the gas-phase dissociative electron attachment e⁻ + Zr(vinyl)(OMe)3 → Zr(OMe)3⁻ + C2H3 was studied in ωB97M-V//ωB97X-D3(BJ) (remark: not checked against measurements), where its thermodynamic threshold (T = 0 K) equals 3.19 eV.

Within HSE06, carbon incorporated on the oxygen sublattice neighboring a missing oxygen atom in ordered Hf$_{0.5}$Zr$_{0.5}$O$_{2}$ (Pc) (polar orthorhombic phase, Hf and Zr in alternate (001) planes, charge +1, spin 1/2, on the O site with 2 Hf and 2 Zr at a mean 2.19 Å and the O site with 2 Hf and 2 Zr at a mean 2.19 Å, about C1 symmetry, nucleus: Hf with 7 O at 2.03 to 2.26 Å, 4.45 Å from the atom with the most spin) (remark: this charge is never the stable one; the isotropic part lacks core polarization) is found to have a ¹⁷⁷Hf principal hyperfine coupling constant (smallest in magnitude) of 15.4 MHz, a hafnium-177 hyperfine interaction tensor eigenvalue with the middle absolute value of 15.6 MHz and a principal component of A(¹⁷⁷Hf) with the largest absolute value of 19.6 MHz.

Within transition-state theory on optB88-vdW//r²SCAN+rVV10, the reaction O-H* + RuCpEt(CO)2 → O-RuEt(CO)2* + CpH (RuCpEt(CO)2 = dicarbonyl(cyclopentadienyl)(ethyl)ruthenium) at a full inhibitor layer of (dimethylamino)trimethylsilane (bound by SiMe3(NMe2) + H* → SiC3H9* + C2H7N; 2.8 per nm²), less one molecule per cell, on amorphous SiO2 with 4.1 OH per nm² (1.45 nm² cell, gas at 10 Pa) (remark: not checked against measurements; one patch of a glass that a learned potential made; the slab has a lower form; with estimated vibrations) is found to have a log10(r$_{net}$ / s⁻¹) per site at 150 °C, competing reactions neglected of -12.7, a log10(r$_{net}$ / s⁻¹) per site at 250 °C, competing reactions neglected of -10.0 and a log10(r$_{net}$ / s⁻¹) per site at 350 °C, competing reactions neglected of -8.2.

An O atom (bonded to 1 In and 2 Ga; 3.37 Å from the defect) at an O vacancy (charge 0; the missing O was bonded to 2 In and 2 Ga; nearest metals Ga at 1.5 Å, Ga at 1.9 Å, In at 2.4 Å, In at 2.5 Å and Zn at 3.5 Å) in amorphous In-Ga-Zn oxide (In:Ga:Zn = 4:2:3) was studied in LAK on r²SCAN geometries (remark: such values missed their lab check; a learned potential made the glass; it may ionize in a larger cell), where its electric quadrupole coupling constant C_Q of the O-17 nucleus equals -4.32 MHz.

An In atom (neighbours O at 2.07, 2.09, 2.10, 2.10 and 2.24 Å; nearest metal Zn at 3.10 Å) in amorphous InGaZnO4 (cooled at 3 K/ps) (defect-free, quenched sample 2) was studied in HSE06 ΔSCF on r²SCAN geometries (remark: not checked against measurements; a learned potential made the glass), where its ΔBE(In 3d) relative to the In mean in the defect-free film equals -0.08 eV.

Within optB88-vdW//rev-vdW-DF2, the reaction AlCpCl* → AlCl* + (Cp)* on Al/Co-terminated CoAl(110) (remark: this method puts whole depositions too far uphill) is found to have a ΔE of reaction with adsorbates at infinite separation of 0.17 eV.

Within rev-vdW-DF2, the elementary step CH$_{3}$NC(CH$_{3}$)O* + * → CH$_{3}$C(O)NCH$_{2}$* + H* on Ru(0001) is found to have a C–H distance in the transition state, breaking bond of 1.51 Å, a magnitude of the imaginary vibrational wavenumber at the saddle point, slab kept rigid of 924 cm^-1, a net adsorbate charge at the transition state from Bader analysis of -0.55 e and a ZPE difference between transition state and initial state of -0.15 eV.

the surface reaction Mo(NH$_{3}$)F(ads) → Mo(NH$_{2}$)(HF)(ads) on Mo/N-terminated β-Mo$_{2}$N(001) was studied in harmonic transition-state theory on rev-vdW-DF2 (remark: this method missed its lab check on barriers; probably too high; no saddle, and the path may rise further), where its log10 of the rate constant of the forward reaction in s⁻¹ at 200 °C equals -3.8, its log10 of the rate constant of the forward reaction in s⁻¹ at 300 °C equals -0.5, its log10 of the rate constant of the forward reaction in s⁻¹ at 400 °C equals 1.7 and its log10 k$_{r}$ (s⁻¹) for the reverse reaction at 300 °C equals 7.6.